Computed values

- an O vacancy near the interface of amorphous HfO2 on amorphous InGaZn4O7, 4.0 Å into the amorphous InGaZn4O7 from interface 2, at a site bonded to 1 Ga + 2 Zn: TASK (remark: one site in one model; the glass itself may hold the carrier; includes a wider rearrangement of the stack; not converged with the cell's size; a lower structure may be missing; the same calculation in HSE06 missed its lab check) ε(+2/0) − E_VBM, a-InGaZn4O7 1.79 eV
- interstitial O near the interface of amorphous Al2O3 on amorphous InGaZn4O7, 5.4 Å into the amorphous Al2O3 from interface 2, bonded to 1 O at charge +2, bonded to 4 Al at charge -2: TASK (remark: one site in one model; a metastable level in HSE06; the glass itself may hold the carrier; the defect moves or rebonds away from this site; the same calculation in HSE06 missed its lab check) ε(+1/0) − E_VBM, a-InGaZn4O7 0.04 eV